| compound | case | theory | remark | result |
|---|---|---|---|---|
| OH-terminated α-quartz SiO₂(0001) with 9.7 OH nm⁻² as geminal silanols | surface O atom (bonded to H and Si, and to Ga of the adsorbate; donating an H bond to O; 0.2 Å below the adsorbate-free surface's top heavy atom) beside intact adsorbed GaMe3, surface concentration Γ = 0.70 nm⁻² | PBEsol ΔSCF on r²SCAN+rVV10 geometries | its lab check passed, but had no case like this | O 1s core ionization energy (relative to the vacuum level of the surface with no adsorbate, calibrated using one experimental peak) 538.25 eV; XPS chemical shift of O 1s from the substrate component 0.27 eV |
| (-111)-oriented monoclinic HfO₂ after surface hydroxylation (2.3 × 10¹⁴ terminal and 2.3 × 10¹⁴ bridging OH groups/cm²) | surface O atom (bonded to H and 2 Hf; 0.3 Å below the adsorbate-free surface's top heavy atom) beside the adsorbed product of the step O-H* + RuCp2 → O-Ru(C5H5)* + CpH, surface concentration Γ = 0.76 nm⁻² | HSE06 ΔSCF on r²SCAN+rVV10 geometries | its lab check passed, but had no case like this; the product may have lower forms | O 1s core ionization energy (relative to the vacuum level of the surface with no adsorbate, calibrated using one experimental peak) 536.32 eV; XPS chemical shift of O 1s from the substrate component 1.12 eV |
| a-Al₂O₃ (7.2 F/nm²) | surface O atom (bonded to 3 Al; 2.1 Å below the surface's top heavy atom; one of 7 alike) | HSE06 ΔSCF on r²SCAN+rVV10 geometries | its lab check passed, but had no case like this; one small patch, and a learned potential made the glass; the surface is metastable, as it has a lower form | EB(O 1s) (E_vac = 0, calibrated to one experimental line) 537.58 eV; XPS chemical shift of O 1s from the substrate component -0.14 eV |